Calculated properties

| Compound | Space group | Case | Functional | Adsorption energy of O by HSE06+D4 [eV] | Adsorption energy of S by HSE06+D4 [eV] | Adsorption energy of O less that of S by HSE06+D4 [eV] |
|---|---|---|---|---|---|---|
| BiScSe3 | P21/m | (10-1) surface | the study of adsorption in HSE06+D4 (starting from r²SCAN+rVV10's structures) | 1.33 | 0.43 | 0.892 |